Calculated properties

tetragonal perovskite BaTiO3, -1.6% biaxial strain in the (110) plane by SOGGA => minimum optical phonon frequency ω_min at the Γ point (imaginary modes negative) -106.7 cm^-1, one-third of the trace of the high-frequency dielectric tensor 6.605, long-wavelength index of refraction (isotropic average) 2.570 [experimental value: unstrained BaTiO3 (P4mm): electronic permittivity 5.76 (square of refractive index); unstrained BaTiO3 (perovskite, P4mm): refractive index 2.4]
MgB2C2 (space group Pnnm, No. 58), +1.8% shear strain between [010] and [001] by PBEsol => minimum optical phonon frequency ω_min at the Γ point (imaginary modes negative) 145.2 cm^-1, one-third of the trace of the high-frequency dielectric tensor 8.779, long-wavelength index of refraction (isotropic average) 2.963
YAl (space group Cmcm, No. 63) by MACE-MPA-0 (machine-learned potential) => minimum optical phonon frequency ω_min at the Γ point (imaginary modes negative) 109.4 cm^-1
Nb6Cr (space group C2/m), +1% uniaxial strain along [100], other dimensions held by SevenNet-l3i5 (machine-learned potential) => minimum optical phonon frequency ω_min at the Γ point (imaginary modes negative) 83.92 cm^-1
HfNiBi (space group F-43m, No. 216), -3% biaxial strain in the (110) plane by PBEsol => minimum optical phonon frequency ω_min at the Γ point (imaginary modes negative) 130.8 cm^-1
Zr2VSi2 (space group P4/mbm, No. 127) by PBEsol => minimum optical phonon frequency ω_min at the Γ point (imaginary modes negative) 112.2 cm^-1, e-ph resistivity at 300 K (I ∥ ab) 17.69 micro-ohm cm, c-axis electron-phonon resistivity at 300 K 27.41 micro-ohm cm, electron-phonon coupling constant λ 0.174, electronic mean free path at T = 300 K 9.405 nm
PdPt2Bi2 (space group R-3m, No. 166), -1% biaxial strain in the (0001) plane by r2SCAN => minimum optical phonon frequency ω_min at the Γ point (imaginary modes negative) 77.85 cm^-1
infinite-layer CaCuO2, +1% biaxial strain in the (100) plane by r2SCAN => minimum optical phonon frequency ω_min at the Γ point (imaginary modes negative) 127.1 cm^-1